Sc2NCl2 (P-3m1), (0001) surface
functional: r²SCAN+rVV10
surface energy σ: 0.14 J/m^2

TiFeCoAl (F-43m), (110) surface, no spin
functional: r²SCAN+rVV10
surface energy σ: 3.26 J/m^2

Ba2 O10 W3 (100) surface (C2/m)
functional: r²SCAN+rVV10
surface energy σ: 0.86 J/m^2

CuIn5Te8 (C2), (111) surface
functional: r²SCAN+rVV10
surface energy σ: 0.49 J/m^2